B1 C1 U1 (Cmcm, No. 63) by r2SCAN meta-GGA -> formation enthalpy -0.5 eV per atom
Be2 Mn1 Ni1 (Fm-3m, No. 225) by r2SCAN meta-GGA -> formation enthalpy -0.3 eV per atom
Pd2 Ru1 (P-3m1, No. 164) by DFT (PBE) -> formation enthalpy 0.0 eV per atom
Cl5 Cr1 Tl3 (C2/c, No. 15) by r2SCAN+U+rVV10 -> formation enthalpy -1.2 eV per atom
TaW2C3 (P63/mmc) by r2SCAN meta-GGA -> formation enthalpy -0.1 eV per atom
Ag1 Al1 As1 Cl7 (P6$_{3}$mc, No. 186) by r2SCAN meta-GGA -> formation enthalpy -1.2 eV per atom
Ag1 Cu1 Fe1 Na1 O4 (P3m1, No. 156) by r2SCAN+U -> formation enthalpy -1.2 eV per atom
F1 O3 V2 (P2$_{1}$, No. 4) by r2SCAN+U -> formation enthalpy -2.6 eV per atom
Ge2 Mg2 Mn1 (Cmcm, No. 63) by r2SCAN meta-GGA -> formation enthalpy -0.2 eV per atom
Cd1 O7 S2 (P-1, No. 2) by r2SCAN meta-GGA -> formation enthalpy -1.4 eV per atom
Fe2 I6 Ti1 (C2/m, No. 12) by r2SCAN+U+rVV10 -> formation enthalpy -0.6 eV per atom
F6 Hf1 Tl2 (P-62m, No. 189) by HSE06 hybrid DFT -> formation enthalpy -3.0 eV per atom
Be3 Mn2 O5 (Cmc2$_{1}$, No. 36) by r2SCAN+U+rVV10 -> formation enthalpy -2.5 eV per atom
Na3Pt3Sb2 (R-3m) by r2SCAN meta-GGA -> formation enthalpy -0.5 eV per atom
Mg1 Mn2 Na1 Te4 (I-4, No. 82) by DFT (PBE) -> formation enthalpy -0.4 eV per atom
Li2 Pt1 Sb1 (P4/nmm, No. 129) by r2SCAN meta-GGA -> formation enthalpy -0.6 eV per atom
Au1 F4 Rb1 (P4/mbm, No. 127) by r2SCAN meta-GGA -> formation enthalpy -2.0 eV per atom
Ag3 Cs4 F8 (I4/mmm, No. 139) by DFT (PBE) -> formation enthalpy -1.9 eV per atom
Co1 Cr2 Mn1 P2 (Pmc2$_{1}$, No. 26) by r2SCAN meta-GGA -> formation enthalpy -0.5 eV per atom
Mn1 Sb1 Zr1 (F-43m, No. 216) by DFT (PBE) -> formation enthalpy -0.2 eV per atom
SmSbO4 (P2/c) by r2SCAN meta-GGA -> formation enthalpy -2.6 eV per atom
Ru2 Sb1 Ti1 (I4/mmm, No. 139) by r2SCAN+rVV10 -> formation enthalpy -0.5 eV per atom
Ca1 F6 Fe1 Na1 (P312, No. 149) by r2SCAN+U -> formation enthalpy -3.3 eV per atom
Al1 Br6 Sb1 (Cm, No. 8) by r2SCAN+rVV10 -> formation enthalpy -0.9 eV per atom
Er1 Pd1 Tl1 (P-62m, No. 189) by DFT (PBE) -> formation enthalpy -0.6 eV per atom
F3 O3 P1 Ti1 (P-1, No. 2), nonmagnetic calculation by r2SCAN+rVV10 -> formation enthalpy -3.1 eV per atom
Be1 Co4 O5 (I-4m2, No. 119) by r2SCAN+U -> formation enthalpy -1.5 eV per atom
Na2Ge3P3 (C2/m) by r2SCAN meta-GGA -> formation enthalpy -0.3 eV per atom
Bi1 Cu1 Sr1 (P6$_{3}$/mmc, No. 194) by DFT (PBE) -> formation enthalpy -0.5 eV per atom
Cr1 Fe1 Na2 S4 (P2/m, No. 10) by r2SCAN meta-GGA -> formation enthalpy -1.0 eV per atom
B2 C3 N2 (P-6, No. 174) by DFT (PBE) -> formation enthalpy -0.5 eV per atom
gamma-Ca2SiO4 (Pnma) by HSE06 hybrid DFT -> formation enthalpy -3.2 eV per atom [expt.: formation enthalpy = -2253 kJ/mol (γ, 298 K)]